Simulation summary

When the (110) surface plane of Rb$_{2}$ZrMo$_{3}$O$_{12}$ (C2/c, monoclinic) (outermost layer O (out of RbMoO), subsurface 2 O, RbMo (out of RbMoO) and RbO, from the bulk band edges) is calculated with r2SCAN meta-GGA, the electron affinity (EA) is 3.99 eV.
When the (100) surface plane of YAlGeO$_{5}$ (Pbam, orthorhombic) (outermost layer 2 O, subsurface Ge, 2 O, Y and Al$_{2}$O$_{2}$) is calculated with r2SCAN meta-GGA, the position of filled surface states above the valence band edge is 0.67 eV, the lowest empty surface level below the bottom of the conduction band is 0.58 eV and the isotropic part of the surface stress tensor (positive for tension) is 0.5 N/m.
When Vac$_{Bi}$ in KBi$_{2}$CuS$_{4}$ (Cmc2$_{1}$, orthorhombic) (Wyckoff position 4a at (0, 0.35, 0.21), chemical potentials most favourable to the defect) is calculated with r2SCAN with HSE06 band edges (remark: further charges may be stable), the formation energy (E$_{F}$ = E$_{g}$/2) is 1.45 eV.
We ran r2SCAN meta-GGA on the (001) surface plane of Ca$_{5}$Ga$_{2}$N$_{4}$ (Cmce, orthorhombic) (outermost layer half a plane of Ca, subsurface CaN) and found that its specific surface energy is 0.99 J m⁻².